{"compound": "MoOF", "space_group": "P3m1, No. 156", "method": "r2SCAN+U+rVV10", "E_form [eV/atom]": -2.13}
{"compound": "KPt4Ge4", "space_group": "I422, No. 97", "method": "DFT-r2SCAN", "400–700 nm absorption cross section per volume of a sphere in water in the small-particle limit [μm²/μm³]": 11, "700–1350 nm absorption cross section per volume of a sphere in water in the small-particle limit [μm²/μm³]": 4.2}
{"compound": "Hf6Rh5Pd", "space_group": "Immm, No. 71", "method": "DFT-r2SCAN", "resistivity–mean free path product along the worst axis [×10⁻¹⁶ Ω m²]": 17.3}
{"compound": "ZrGaSn", "space_group": "Cmcm, No. 63", "method": "DFT-r2SCAN", "Drude plasma energy ħΩ_p [eV]": 4.63, "Fermi velocity vF (rms) [×10⁵ m/s]": 6.05, "product of electrical resistivity ρ and carrier mean free path λ [×10⁻¹⁶ Ω m²]": 14.9, "ħω_p,min [eV]": 3.89, "ωp,max [eV]": 5.32, "resistivity–mean free path product along the best axis [×10⁻¹⁶ Ω m²]": 11.3}
{"compound": "C24H16Au2N8Pt", "space_group": "P-1, No. 2", "method": "r2SCAN+rVV10", "me* [mₑ]": 1.70}
{"compound": "IrNb3(PO4)6", "space_group": "R3, No. 146", "method": "DFT-r2SCAN", "B/G": 1.47, "longitudinal speed of sound [km/s]": 5.72, "shear-wave speed cs [km/s]": 3.42, "average sound velocity [km/s]": 3.78, "Debye temperature θD [K]": 467, "minimal lattice thermal conductivity (k_min) [W/mK]": 1.2}
{"compound": "HfZrRh", "space_group": "P4/nmm, No. 129", "method": "DFT-r2SCAN", "Hf 5d orbital occupancy per atom": 3.0, "mean energy of the filled hafnium 5d states measured from the Fermi level [eV]": -1.98, "Zr 4d orbital occupancy per atom": 3.0, "mean energy of the filled zirconium 4d states measured from the Fermi level [eV]": -1.87, "Rh 4d orbital occupancy per atom": 8.3, "mean energy of the filled rhodium 4d states measured from the Fermi level [eV]": -3.10}
{"compound": "BaRu(AsO4)2", "space_group": "P-3", "method": "DFT-r2SCAN", "shortest As–O bond length [Å]": 1.66, "shortest Ru–O bond length [Å]": 1.98, "shortest Ba–O bond length [Å]": 2.94}